First-principles data

r2SCAN predicts that ZrPt3 (I4/mmm) has a density of 17.11 g/cm^3, an average nearest-neighbor distance ⟨dNN⟩ of 2.823 Å, a unit-cell parameter a of 3.993 Å, a lattice parameter c of 8.234 Å and a Pt-site bond length averaged over the 12 nearest neighbours of 2.853 Å.
PBEsol+SOC predicts that Cs2LiOsC6N6 (Fm-3m) has a density of electronic states g(E) within roughly 0.4 eV on either side of the Fermi level of 0.301 states/eV per atom.
r2SCAN+D3(BJ) predicts that CI3F3Ge (C2/m) has an average volume per atom of 29.3 Å3/atom.
mBJ gives SrHOF (P6_3mc) (+3% shear strain between [1-100] and [11-20]) a calculated minimum direct band gap of 8.126 eV.
r2SCAN gives C4H7BrINTe2 (Cc) (+2% uniaxial strain along [001]) (remark: doubtful) a conduction-band effective mass of 2.78 m_0.
PBEsol gives TiPtO4 (P2/m) a Debye characteristic temperature from elastic data of 440.5 K.
PBEsol predicts that PbRhF6 (R-3m) (on the lattice of BaRhF6) has a magnetization M of 0.12 Bohr magnetons per atom.
r2SCAN+rVV10 gives Pb2HfTiO6 (Fm-3m) a formation energy per atom of -2.78 eV per atom.
EAM (force field) predicts that TiCuPt3Al (Amm2) (remark: doubtful: it relaxed to a cell whose proportions differ from the given one's by over 8%) has an average volume per atom of 15.1 Å3/atom.
SevenNet-0 (machine-learned potential) gives InSbP2O8 (C2/m) a bulk modulus of 34 GPa.
HSEsol predicts that C12H12Se4 (C2/m) (at 4.5 GPa) has a calculated minimum direct band gap of 2.051 eV.
LAK gives AlAsSiS (P3m1) (+0.5% biaxial strain in the (0001) plane) a calculated minimum direct band gap of 2.685 eV.
r2SCAN gives YMn3Ga9 (C2/m) (+3% uniaxial strain along [001]) a magnetization M of 0.68 Bohr magnetons per atom.
MACE-MPA-0 (machine-learned potential) predicts that Sc2Bi4O9 (C2/m) has a Hill-averaged shear modulus GH of 13.99 GPa, an aggregate Young's modulus Y (VRH) of 39.09 GPa, a Poisson's ratio from the Hill-averaged bulk and shear moduli of 0.398, a vL (polycrystal) of 3.410 km/s, an aggregate shear-wave velocity VS of 1.406 km/s and a Debye characteristic temperature from elastic data of 185.2 K.
r2SCAN gives Mo2Ni2Ge3Si (Pm) a density of 7.847 g/cm^3, an average nearest-neighbor distance ⟨dNN⟩ of 2.402 Å, a unit-cell parameter a of 5.505 Å, a cell parameter along the b axis of 3.284 Å, a lattice parameter c of 6.499 Å and a β (conventional cell) of 90.64 °.
PET-OMat-S (machine-learned potential) gives W5Co (Cmmm) (-2.25% uniaxial strain along [100], other dimensions held) an energy relative to the unstrained structure of 10.53 meV atom⁻¹ and a uniaxial stress (tension positive) of -9.918 GPa.
HSE06 gives SrCu2O2 (I4_1/amd) (+2.25% uniaxial strain along [110]) a strain averaged over the two transverse directions of -0.761 %.
HSE06 gives teepleite (Na2H4BO4Cl) a calculated band gap of 6.69 eV.
mBJ gives Ag2ZnGeSe3Te (Cm) a calculated minimum direct band gap of 0.527 eV.
EAM (force field) gives Fe2Ni3Cu (P4/mmm) (-0.75% biaxial strain in the (110) plane) an energy relative to the unstrained structure of 0.532 meV atom⁻¹ and a mean in-plane stress (negative in compression) of -1.034 GPa.
PBEsol gives GeNb2C2Sn (I-4m2) a density of 6.435 g/cm^3, an average nearest-neighbor distance ⟨dNN⟩ of 2.169 Å, a unit-cell parameter a of 3.294 Å, a lattice parameter c of 19.08 Å and a Nb-site bond length averaged over the 2 nearest neighbours of 2.030 Å.
TM predicts that Ni2CoCuIn2 (P3m1) (+3% biaxial strain in the (0001) plane, other dimensions held) has a magnetization M of 0.23 Bohr magnetons per atom.
HSE06 gives BaV3O8 (C2/m) (-1% biaxial strain in the (001) plane) a magnetization M of 0.08 Bohr magnetons per atom.
r2SCAN predicts that NbMo2Te6 (C2/m) (remark: doubtful: it includes the strain energy of another functional's geometry) has a formation energy per atom of -0.32 eV per atom.
rev-vdW-DF2 gives H3S2 (P1) an average volume per atom of 14.8 Å3/atom.
B1WC predicts that RaAs2O6 (P-31m) (+2.4% uniaxial strain along [1-100], other dimensions held) has a calculated band gap of 4.70 eV.
r2SCAN gives In4GaP5 (I-4) an average volume per atom of 24.5 Å3/atom.
r2SCAN predicts that Mo4GaTe4Se4 (F-43m) (+1.5% biaxial strain in the (001) plane) has a maximum local spin moment of 0.235 μ_B.
HSE06+D3 predicts that 1T-PtS2 (P-3m1) (+6.75% shear strain between [11-20] and [0001]) has a calculated minimum direct band gap of 1.496 eV, an energy relative to the unstrained structure of 5.961 meV atom⁻¹ and a τ of 1.534 GPa.
PBEsol gives BaPdPb3 (I4mm) a formation energy per atom of -0.49 eV per atom.
r2SCAN predicts that Cd3Zn3S2Te4 (Pm) has a formation energy per atom of -0.60 eV per atom.
SevenNet-l3i5 (machine-learned potential) predicts that Lu3SbO3 (C2/m) has an average volume per atom of 17.5 Å3/atom.